According to DFT-HSE06, Cl on O's site in Dy2O3 (Ia-3) (remark: a lower state may be missing; a further charge may be stable; this method missed its lab check) has a most positive thermodynamically stable charge state of 1 e.
According to DFT-HSE06, interstitial H (Hᵢ) in beta-MoSi₂ (remark: this method missed its lab check) has a most positive thermodynamically stable charge state of 1 e and a lowest stable defect charge state of 0.00 e.
At the DD-RSH-CAM level, Pb substituting for C (Pb_C) in zinc-blende CSi shows a most positive thermodynamically stable charge state of 3 e and a lowest stable defect charge state of 0.00 e.
According to DFT-HSE06, Fe_Mo defect in a free-standing 2H-MoSe₂ monolayer has a maximum stable defect charge q_max of 1 e and a lowest thermodynamically stable charge state of -1 e.
According to r²SCAN+rVV10 with HSE06 band edges, interstitial Cr in 2H-WS2 (P63/mmc) (remark: a lower state may be missing; a further charge may be stable; a charge may not be stable) has a most positive thermodynamically stable charge state of 2 e.
According to DFT-HSE06, Sb on Al's site in CuAu-ordered GaAlAs2 (P-4m2) (an ordered alloy) has a most positive thermodynamically stable charge state of 2 e and a lowest stable defect charge state of 0.00 e.
At the DD-RSH-CAM level, rhenium incorporated on the tin sublattice in rutile SnO<sub>2</sub> (P4<sub>2</sub>/mnm) shows a most positive thermodynamically stable charge state of 3 e and a lowest stable defect charge state of 0.00 e.
At the DD-RSH-CAM level, P substituting for Ti (P_Ti) in rutile O₂Ti (remark: a further charge may be stable; this method missed its lab check) shows a most positive thermodynamically stable charge state of 1 e and a lowest stable defect charge state of 0.00 e.
According to r²SCAN with HSE06 band edges, interstitial As (Asᵢ) in cubic O₃Y₂ (Ia-3, no. 206) (remark: a lower state may be missing; a further charge may be stable) has a most positive thermodynamically stable charge state of 5 e and a lowest stable defect charge state of -3 e.
According to DD-RSH-CAM, interstitial N (Nᵢ) in corundum-type Ga₂O₃ (remark: a lower state may be missing; a further charge may be stable; this method missed its lab check) has a most positive thermodynamically stable charge state of 5 e.
At the DFT-HSE06 level, interstitial N (Nᵢ) in t-Te (remark: a lower state may be missing; this method missed its lab check) shows a most positive thermodynamically stable charge state of 0.00 e and a lowest stable defect charge state of -1 e.
At the DFT-HSE06 level, C substituting for Nb (C_Nb) in zeta-Nb₂O₅ (remark: not checked against measurements) shows a most positive thermodynamically stable charge state of 3 e and a lowest stable defect charge state of -1 e.
According to r²SCAN with HSE06 band edges, B on Hf's site in monoclinic HfO2 (P21/c) (remark: this method missed its lab check) has a most positive thermodynamically stable charge state of 3 e and a lowest stable defect charge state of -1 e.
At the DD-RSH-CAM level, interstitial Si (Siᵢ) in monoclinic O₂Zr (P2₁/c, no. 14) (remark: a further charge may be stable; a lower state may be missing; this method missed its lab check) shows a most positive thermodynamically stable charge state of 4 e and a lowest stable defect charge state of 0.00 e.
According to DFT-HSE06, H substituting for O (H_O) in rhombohedral GaInO₄Zn (R3m, no. 160) (lattice site of multiplicity 3 and Wyckoff letter a, bonded to 1 Ga and 3 Zn, bond lengths averaging 1.98 Å) (remark: a further charge may be stable; this method missed its lab check) has a most positive thermodynamically stable charge state of 1 e and a lowest stable defect charge state of 0.00 e.
According to DFT-HSE06, H on Te's site in 2H-MoTe2 (P63/mmc) (remark: this method missed its lab check) has a most positive thermodynamically stable charge state of 1 e and a lowest stable defect charge state of -1 e.
At the DFT-HSE06 level, Sb substituting for S (Sb_S) in 2H-MoS₂ (P6₃/mmc, no. 194) (remark: not checked against measurements) shows a most positive thermodynamically stable charge state of 0.00 e and a lowest stable defect charge state of -1 e.
At the r²SCAN with HSE06 band edges level, F substituting for O (F_O) in Al₂MgO₄ spinel (remark: a charge may not be stable; a further charge may be stable; this method missed its lab check) shows a most positive thermodynamically stable charge state of 1 e and a lowest stable defect charge state of -1 e.
According to DFT-HSE06, B substituting for C (B_C) in orthorhombic CN₄Si₂ (Aea2, no. 41) (remark: a further charge may be stable; not checked against measurements) has a most positive thermodynamically stable charge state of 0.00 e and a lowest stable defect charge state of -1 e.
According to DD-RSH-CAM, interstitial B (Bᵢ) in low quartz (O₂Si) (remark: a lower state may be missing; a further charge may be stable; this method missed its lab check) has a most positive thermodynamically stable charge state of 3 e and a lowest stable defect charge state of -2 e.
According to r²SCAN with HSE06 band edges, Ce substituting for Si (Ce_Si) in sinoite (N₂OSi₂) (remark: not checked against measurements) has a most positive thermodynamically stable charge state of 1 e and a lowest stable defect charge state of -3 e.
According to r²SCAN with HSE06 band edges, substitutional Sr (Sr_Si) in Si (remark: a charge may not be stable) has a most positive thermodynamically stable charge state of 2 e.
According to DD-RSH-CAM, Se substituting for O (Se_O) in OZn has a most positive thermodynamically stable charge state of 2 e and a lowest stable defect charge state of 0.00 e.
At the DD-RSH-CAM level, interstitial Pt (Ptᵢ) in GaN (remark: a lower state may be missing; a further charge may be stable; this method missed its lab check) shows a most positive thermodynamically stable charge state of 4 e and a lowest stable defect charge state of 0.00 e.